Simulation summary

PET-OMat-S+D3(BJ) (machine-learned potential) run on WS2, sheet, +2% biaxial strain in its plane finished: elastic strain energy = 11.80 meV per atom, mean normal membrane stress (tension positive) = 3.184 N/m
PET-OMAD-S (machine-learned potential) run on Al2CS [R3m], ε = +2% along [11-20], all other strain components zero finished: elastic strain energy = 4.131 meV per atom, axial stress under uniaxial loading (tensile positive) = 4.197 GPa
GGA-PBEsol run on SbBiN2O [Cc], +3.6% shear strain between [010] and [001] finished: elastic strain energy = 1.721 meV per atom, τ_shear = 0.954 GPa
MACE-MPA-0 (machine-learned potential) run on inverse trirutile Mn2TeO6 [P4_2/mnm], ε = -3% along [110], all other strain components zero finished: elastic strain energy = 7.683 meV per atom, axial stress under uniaxial loading (tensile positive) = -7.105 GPa